Calculated properties

gas-phase reaction Ti(iBu)4 → TiH(iBu)3 + Me2C=CH2
functional: ωB97M-V
magnitude of the transition state's imaginary frequency: 110 cm-1
C-H distance in the transition state (breaking bond): 2.001 Å
Ti-C distance in the transition state (breaking bond): 2.412 Å
Ti-H distance in the transition state (forming bond): 1.698 Å

TiN(111), with a full layer of O in the places of the next N, after adsorbing 9.7 F per nm², removal of one surface atom as TiF(g), 0.93 nm^2 surface supercell
functional: RPBE//r2SCAN+rVV10
remark: not checked against measurements; a rebuilt layer, which a real surface needn't reach; an upper bound
removal energy (at the easiest site found, with any ligands taken from the surface): 6.80 eV

a-InGaZnO (In:Ga:Zn = 3:2:1), Ga atom (bonded to 4 O; 3.10 Å from the defect) at an O vacancy holding one H (charge -1; as H on metal; the missing O was bonded to 2 In, 1 Ga and 1 Zn; nearest metals Ga at 2.1 Å, In at 2.1 Å, Zn at 2.4 Å, In at 2.5 Å and In at 3.6 Å)
functional: r²SCAN
remark: not checked against measurements; a learned potential made the glass; metals trap two of the electrons, and in HSE06 such forms are almost never as stable as charge +1; includes a lasting rearrangement of the glass; without the cell's charged background, about 0.2 eV higher per unit of positive charge; with the core hole its sign may differ
initial-state Ga 1s binding-energy shift (relative to its element's mean in the defect-free film): -0.33 eV
initial-state Ga 1s binding-energy shift (relative to the same atom without the defect): -0.22 eV

the gas-phase reaction ScCp3 + HF → ScCp2F + CpH
functional: ωB97M-V//PBE0-D3(BJ)
remark: not checked against measurements
reaction enthalpy at 298 K: -99.3 kJ/mol
Gibbs energy of reaction at 298 K and 1 bar: -118 kJ/mol
Gibbs energy of reaction at 500 K and 1 bar: -130 kJ/mol
Gibbs energy of reaction at 700 K and 1 bar: -141 kJ/mol